Calculations on the elementary step CHOH* → HCO* + H* at the Al/Ni-terminated (110) surface of NiAl with RPBE//rev-vdW-DF2 (remark: not checked against measurements) yield a ΔE of reaction with adsorbates at infinite separation of -0.60 eV. With r2SCAN+rVV10//rev-vdW-DF2, we obtain for the bond scission of adsorbed SiH3F that gives SiH3* and F* on molybdenum (110) (remark: not checked against measurements) a ΔE of reaction with adsorbates at infinite separation of 0.17 eV.